compound, space group, functional, result
NbWMo4, P3m1, GGA-PBEsol, bulk modulus B 271 GPa
Cu2SnSiAs4, I-42m, GGA-PBEsol, θ_D from the mean sound velocity 257.5 K